First-principles data

r2SCANh predicts that BaZn(CO3)2 [R-3] (remark: without LO-TO splitting) has a highest Γ-point phonon frequency of 1442 cm⁻¹.
r2SCAN+U gives CuNa2F4 [P2_1/c] a density ρ of 3.68 g/cm³ and a ΔE vs. competing phases of -18 meV per atom.
strained cells' stresses (r2SCAN+rVV10) gives GaInZnTe4 [I-4] an AMSET input longitudinal modulus of 62 GPa.
r²SCAN gives the (116) facet of Ni7Mn3Ge2 [I4/mmm] an E_surf of 1.64 J/m2.
r²SCAN gives V2BiYO8 [I-4m2] a volume of 13.8 Å³ per atom.
Ziman's formula (on r2SCAN's electron-phonon coupling, with PBEsol's spin-orbit correction) gives Heusler AlHfNi2 a phonon-limited TCR at 300 K of 0.349 % per K.
HSE predicts that Al2Cd5Te8 [I-4m2] has an E_form of -0.58 eV/atom.
r2SCAN+U gives MoMn2CaBa4O12 [R3m] a theoretical bandgap energy of 2.37 eV.
derived from AMSET without the carriers' screening of phonons (r2SCAN's bands fitted to HSE06's, with spin-orbit coupling), and from the phonons' Boltzmann equation (r2SCAN) predicts that ordered In1.5Ga0.5O3 [R-3] has a ZT_max (n-type, T = 900 K, κph scaled from 300 K) of 0.059.
r2SCAN+U gives the (001) facet of SrCaNiP2O8 [P-1] an E_surf of 0.61 J/m2.
r²SCAN predicts that Os2Sr3O9 [R-3m] has a density ρ of 7.43 g/cm³, a ΔE vs. competing phases of -1 meV per atom, an atomization energy per atom of 5.50 eV/atom and a N(EF) of 0.42 per eV per atom.
r²SCAN gives the (12-32) surface of Sr2Ag12Al5 [R-3m] an E_surf of 1.00 J/m2.
r2SCAN+U gives SrZnMnP2O8 [P-1] an E_form of -2.64 eV/atom.
Meep, on r2SCAN+U with the gap of HSE06 predicts that AgPS [Pnma] has a WGP extinction ratio at 365 nm of 15.8 dB and a transmission of the wire grid at 365 nm of 74 %.
r2SCAN, intrinsic part, bands filled at 300 K gives Tc5Si3 [I4/mcm] a SHC for spin along the spin-current direction (r2SCAN) of 1 ħ/e S/cm and a spin Hall conductivity σSH from the r2SCAN meta-GGA of -12 ħ/e S/cm.
r²SCAN predicts that the (-111) facet of PtNi7Si8 [P-1] (treated as non-magnetic) has an E_surf of 1.67 J/m2.